a free-standing (001) slab of monoclinic (P21/c) ZrO2 with 4 cation layers (with 2 × (O replaced by 2 F) on each face per 27 Å² cell) was studied in HSE06 on r²SCAN+rVV10 geometries (remark: this method missed its lab check; the k-mesh can miss a band edge), where its ionisation energy (from the bulk band edge, mean of both faces) equals 10.19 eV. a substrate-free Hf0.5Zr0.5O2 film with a thickness of 6 cation layers, cut parallel to the (101) plane of the polar Pca21 crystal (polar axis c, Hf and Zr in alternate planes, bare) was studied in HSE06 on r²SCAN+rVV10 geometries (remark: not checked against measurements; the k-mesh can miss a band edge), where its ionisation energy (polarization's positive face) equals 6.63 eV, its ionisation energy (polarization's negative face) equals 7.60 eV, its electron affinity (polarization's positive face) equals 1.87 eV, its electron affinity (polarization's negative face) equals 2.85 eV and its calculated band gap (counting any surface states) equals 4.76 eV. Within HSE06 on r²SCAN+rVV10 geometries, a free-standing (101) film of 7 cation layers cut from monoclinic (P21/c) HfO2 (bare) (remark: this method missed its lab check; the k-mesh can miss a band edge) is found to have an ionisation energy (from the bulk band edge, mean of both faces) of 7.01 eV.